Computed values

Within rev-vdW-DF2, Ru(CH₃NC(CH₂)NCH₃) on the Ru(101̄1) surface is found to have a shortest bond from adsorbate Ru to surface Ru of 2.41 Å, a shortest bond from adsorbate C to surface Ru of 2.21 Å, a shortest bond from adsorbate N to surface Ru of 2.10 Å, a C-C bond length within the adsorbate of 1.43 Å, a Ru-N bond length within the adsorbate of 2.01 Å and a longest C-N bond length within the adsorbate of 1.48 Å.